Within PET-MAD-S 1.6 (machine-learned potential), CSi₅ [P3m1] is found to have a bulk modulus of 105 GPa.

CdHg₅S₆ [Pm] (-0.75% biaxial strain in the (001) plane) was studied in Stillinger-Weber (force field), where its energy relative to the unstrained cell equals 1.037 meV/atom and its mean in-plane stress, positive in tension equals -0.895 GPa.

Within DFT (PBEsol), ordered Ge₀.₇₅Si₀.₂₅O₂ [P2/m] (at 10 GPa) is found to have a hole mass (harmonic mean over directions) of 1.227 m_e.

Within DFT (PBE), TaWSe8 [P422] is found to have a density of states within about 0.2 eV of the Fermi level of 0.330 states/eV per atom, a shear modulus (Hill average) of 24.88 GPa, a Young's modulus (Hill average) of 63.57 GPa, an elastic constant C11 of 79.59 GPa, an elastic constant C12 of 42.71 GPa and an elastic constant C13 of 12.29 GPa.

Within DFT (PBE), RuPt₄ [I4/mmm] is found to have a density of states within about 0.2 eV of the Fermi level of 1.256 states/eV per atom.

β-NiZn [Pm3̄m] was studied in LDA (VWN), where its density of states within about 0.2 eV of the Fermi level equals 0.575 states/eV per atom and its mean Fermi velocity equals 4.894 10⁵ m/s.

Within LDA (VWN), YNbSe2Te2 [P-6m2] (at 6 GPa) is found to have a density of states within about 0.2 eV of the Fermi level of 0.955 states/eV per atom.

RuCo [Pm-3m] was studied in DFT (PBEsol), where its magnetic moment equals 0.76 μB/atom.

Na2GeO3 [Cmc21] (+1.5% biaxial strain in the (001) plane) was studied in GLLB-SC, where its electron effective mass equals 0.55 m_e.

Within optB88-vdW, Sc6InN7 [R-3m] is found to have a hole mass (harmonic mean over directions) of 0.394 m_e.

Pb₃ZrTi₂O₉ [Pmm2] was studied in hybrid DFT (HSE06), where its theoretical band gap equals 3.38 eV.

An atomically thin sheet of MnPS₃ was studied in DFT (PBEsol) (remark: not the ground state), where its lattice constant a equals 5.942 Å, its mean distance to the nearest neighbour equals 2.139 Å and its height between the outermost atoms equals 3.189 Å.

NbMoS₂Se₂ [Pm] was studied in PBE+D3(BJ) (remark: doubtful), where its density of states within about 0.4 eV of the Fermi level equals 0.499 states/eV per atom.

laffittite (AgHgAsS₃) (+1% biaxial strain in the (001) plane) was studied in DFT (PBE), where its electron effective mass equals 0.52 m_e.

hexagonal La2O3 [P-3m1] was studied in DFT (PBE), where its static dielectric constant equals 30.5. Experimentally, it has a static permittivity of 30 (approximate).

Nb2WIrO8 [Cmm2] was studied in DFT (PBE), where its formation energy equals -1.96 eV/atom.